Q: What does optB86b-vdW give for simple cubic P?
A: The net magnetic moment μ is 0.00 μB per atom.

Q: What does r2SCAN give for SnCoF7 [Cmcm]?
A: The net magnetic moment μ is 0.00 μB per atom.

Q: What does r2SCAN give for In3Zn2PdLu3 [P-62m]?
A: The net magnetic moment μ is 0.00 μB per atom.

Q: What does r2SCAN give for AgBa2O4 [I4/mmm]?
A: The net magnetic moment μ is 0.00 μB per atom.